Simulation summary

HISS + transition-state theory with a kT/h prefactor gives an unsaturated bond on a Si atom bonded to three O atoms, close to the interface of SiO$_{2}$ on Si$_{0.75}$Ge$_{0.25}$(110) strained to match Si (4.3 Å into the amorphous SiO2 from interface 2, total charge 0, reaction: Si-H + HCl → Si-Cl + H2) (remark: one path at one site in one model; an end point may not be fully relaxed; not checked against measurements) a log10 k$_{r}$ (s⁻¹, ZPE-corrected, T = 125 °C) of -21.1 and a log10 k$_{r}$ (s⁻¹, ZPE-corrected, T = 400 °C) of -7.0.
rev-vdW-DF2 predicts that Nb on Mo's site beside O on Te's site in free-standing monolayer 2H-MoTe$_{2}$ has a thermodynamically stable charge state with the Fermi level at mid-gap of -1 e.
optB86b-vdW on r2SCAN geometries predicts that a substitutional Pt atom in cubic tungsten (Pm$\bar{3}$n, cubic) (energetically preferred site among the inequivalent ones) (remark: not checked against measurements) has a dissolution energy of Pt, referenced to bulk Pt of -0.32 eV.
LAK ΔSCF on r2SCAN geometries gives a Zn atom (neighbours O at 1.90, 1.95 and 2.08 Å; H at 1.61 Å; nearest metal In at 3.21 Å; 1.61 Å from the defect) at interstitial H (charge -1; as H on metal; nearest metals Zn at 1.6 Å, Ga at 1.8 Å, Zn at 2.9 Å, Ga at 3.0 Å and Ga at 3.3 Å) in amorphous 1:1:2 indium-gallium-zinc oxide (remark: not checked against measurements; a learned potential made the glass; usually not the lowest form at this charge; includes a lasting rearrangement of the glass; without the cell's charged background, about 0.2 eV higher per unit of positive charge) an E$_{B}$(Zn 2p) − ⟨E$_{B}$(Zn 2p, defect-free film)⟩ of -0.62 eV.
HISS predicts that Cl on O's site in amorphous InGaZnO4 (at an O site originally bonded to Zn at 1.91 Å, In at 2.16 Å, In at 2.16 Å, In at 2.29 Å, Fermi level at the conduction band minimum, against ½Cl2 and ½O2) (remark: a learned potential made the glass; not checked against measurements; one site in one model) has an E^f (q = +1) of 2.76 eV.
rev-vdW-DF2//r2SCAN+rVV10 gives the etch step (*O)SiF3 + HF(g) + NH3(g) → *OH + NH3(g) + SiF4(g) (HF breaking the last Si-O back bond, with NH3 as the proton's relay; once the site has reacted with 2 HF) on (101) α-cristobalite SiO$_{2}$ bearing 4.9 NH$_{2}$ groups per nm² (computational cell spanning 1.63 nm² in the surface plane) (remark: r2SCAN+rVV10 missed its lab check on barriers; the surface is metastable, as it has a lower form) an activation barrier from an intermediate of 0.66 eV, an energy of the transition state with respect to the infinitely separated reactants of -0.78 eV and a back-reaction barrier from an intermediate of 0.66 eV.
r2SCAN+rVV10 predicts that single H atom on free-standing 1H-MoS$_{2}$ (monolayer), two S vacancies, one per face, at the shortest possible distance (permeation TS) has a distance to the membrane center plane of 0.01 Å, a H Bader charge of -0.64 e, a H magnetic moment integrated in the PAW sphere of 0.00 μ_B, a distance d(H–Mo) from the guest H to the sheet's closest Mo of 1.79 Å, a maximum atomic displacement Δr$_{max}$ within the membrane of 0.20 Å and a substrate deformation energy of 0.47 eV.
optB86b-vdW on r2SCAN geometries gives vacancy-mediated Rh diffusion in tetragonal Al$_{3}$Ru$_{2}$ (I4/mmm, tetragonal) (initial configuration Rh on Al site plus V(Al), ground-state pair has Rh shifted to the Ru site) (remark: the same calculation in r2SCAN missed its lab check; an upper bound) an activation energy for diffusion with a frozen-in vacancy concentration of 0.65 eV.